Simulation summary

Ag4TeO5 (C2/c) / r2SCAN shifted to the HSE06 gap / long-wavelength limit of the optical refractive index n∞: 2.42 / clamped-ion dielectric permittivity ε(∞): 5.85 / refractive index at 589 nm: 2.44 / birefringence Δn at long wavelengths: 0.068 / Δn(589 nm): 0.057 / energy at which direct absorption first reaches 1 per micrometre: 1.18 eV